We ran LDA on wz-Al0.67Sc0.33N with a cation-site B concentration of 16.7% ((0001) film at +3% biaxial strain, one quasi-random Al24Sc16B8N48 cell) (remark: not checked against measurements) and found that its ε_11^S (static, ⊥ c) is 11.97 and its ε_zz (static, z ∥ c) at constant strain is 20.31.
We ran r2SCAN ΔSCF on r2SCAN+rVV10 geometries on a Si atom (in C3H9Si; bonded to 3 C, and to O of the surface) of the adsorbed product of the step O-H* + SiMe3Cl → O-SiMe3* + HCl on α-cristobalite SiO2(101) with 4.9 single silanols per nm² (coverage 0.61 per nm²) (remark: not checked against measurements; the product may have lower forms) and found that its Si 2p3/2 binding energy minus that of Si bonded to 3 C and one Cl in Si(CH3)3Cl gas is -0.49 eV, its initial-state part of the Si 2p3/2 shift (relative to Si bonded to 3 C and Cl in gaseous SiMe3Cl) is -0.01 eV and its final-state (screening) part of the Si 2p3/2 shift (relative to Si bonded to 3 C and Cl in gaseous SiMe3Cl) is -0.48 eV.
We ran CCSD(T) with measured sublimation enthalpies and rev-vdW-DF2's formation energy of the solid on the reaction Ru(Me-amd)2(CO)2(g) + 1/3 Si3H8(g) → RuSi(s) + 2 CH3NCCH2(g) + 2 HCN(g) + 2 CO(g) + 13/3 H2(g) (Me-amd: N,N'-dimethylacetamidinate) and found that its enthalpy of reaction at 298 K is 5.51 eV.
When layered hexagonal Al0.67Sc0.33N, held flat, with Si substituted on 18.8% of cation sites and 6.25% of cation sites left vacant for charge compensation (stress-free, one quasi-random Al20Sc16Si9N48 cell) is calculated with HSE06 on r2SCAN+rVV10 geometries (remark: not checked against measurements), the ΔE relative to wurtzite is 112.3 meV per formula unit.